DFT results

At the r2SCAN with HSE06 band edges level, F(O) in MgBaTe2O7 (Ama2, #40) (8c position, (x, y, z) = (0.01, 0.34, 0.81)) shows a (+/-) transition level above the valence band of 2.65 eV and a (+/-) transition level below the conduction band of 1.16 eV.
According to r2SCAN+rVV10 with HSE06 band edges, Se(S) in P2S7 (P21/c, #14) (Wyck. 4e, frac. coords 0.03 0.65 0.82, defect's lowest-energy growth limit) (remark: further charges may be stable) has a formation energy at the VBM for charge state 0 of 0.16 eV.
According to r2SCAN with HSE06 band edges, Ca on Sc's site in CaSc2S4 (Pnma) (site 4c at 0.06 0.25 0.39) (remark: further charges may be stable) has a number of unpaired electrons (q = 0) of 1 and a number of unpaired electrons (q = -1) of 0.00.
At the r²SCAN level, CaPtSi3 (I4mm) shows a shortest Pt–Si bond length of 2.38 Å and a shortest Ca–Si bond length of 3.15 Å.